Calculated properties

We ran r2SCAN+rVV10 on GeSiSe3 [P-31m] (at 300 K) (remark: metallic, and in good metals electrons carry most of the heat; the lattice part leaves out scattering by electrons, so may be too high) and found that its lattice thermal conductivity κ_L of an individual 100 nm crystallite along the a axis is 2.5 W m⁻¹ K⁻¹, its lattice thermal conductivity along the b axis within a single 100 nm grain is 2.5 W m⁻¹ K⁻¹ and its intragrain lattice thermal conductivity along c for a grain size of 100 nm is 0.61 W m⁻¹ K⁻¹.
We ran r2SCAN meta-GGA on Y2ScN3 [P-3m1] and found that its avg. on-site spring constant k of Y is 231 N/m, its avg. on-site spring constant k of Sc is 176 N/m and its avg. on-site spring constant k of N is 156 N/m.
We ran r2SCAN meta-GGA on Sr2RhO4 [I41/acd] (T = 300 K) and found that its phonon thermal conductivity (κ_ph) is 3.3 W m⁻¹ K⁻¹, its κ_L (isotopically pure) is 3.3 W m⁻¹ K⁻¹, its κ_lat (grain size 100 nm) is 2.5 W m⁻¹ K⁻¹, its phonon thermal diffusivity is 1.3 mm²/s, its ρc_v is 2.52 MJ/(m³ K) and its heat-capacity-weighted anharmonic phonon linewidth as a percentage of frequency is 3.2.
When AlN [P42/mnm] is calculated with r2SCAN meta-GGA, the √⟨u_c²⟩ of Al at 298 K is 0.054 Å, the square root of the mean-square displacement (MSD) of Al along an axis normal to c at 298 K is 0.058 Å, the √⟨u_c²⟩ of N at 298 K is 0.058 Å and the square root of the mean-square displacement (MSD) of N along an axis normal to c at 298 K is 0.061 Å.
When ZrCl3 [C2/m] is calculated with r2SCAN and r2SCAN+rVV10, the ε_∞ is 4.30, the phonon contribution to the static permittivity is 2.02, the index of refraction (n) is 2.07, the double refraction is 0.589, the sub-bandgap reflectance is 0.122 and the electronic contribution to the polarizability is 12.7 Å³ per formula unit.
We ran r2SCAN with spin–orbit coupling on CB electrons in 1T-ZrS2 (remark: The undoped crystal's own electrons and holes change the coefficient by 10 μV/K or more up to 10¹⁸ per cm³ at 900 K, and the second set's often at heavier doping and lower temperature too. Those values hang on the gap, and on giving electrons and holes the same relaxation time. r2SCAN usually makes a gap too narrow. HSE06 gives these bands a gap of 1.66 eV) and found that its max. power factor/τ (Seebeck magnitude ≥ 100 μV/K, T = 300 K) is 22 ×10¹⁰ W/(m K² s).
We ran r2SCAN+U on ScWMoO6 [P-31c] (T = 300 K) and found that its median mean free path of heat carriers is 110 nm, its median group speed of heat-conducting phonon modes is 3.3 km/s and its median phonon scattering time for heat-carrying modes is 31 ps.
We ran r2SCAN+rVV10 on Hg2SnSe4 [I-4] (at 300 K) and found that its lattice thermal conductivity κ_L of an individual 100 nm crystallite along the a axis is 0.73 W m⁻¹ K⁻¹, its lattice thermal conductivity along the b axis within a single 100 nm grain is 0.73 W m⁻¹ K⁻¹ and its intragrain lattice thermal conductivity along c for a grain size of 100 nm is 0.46 W m⁻¹ K⁻¹.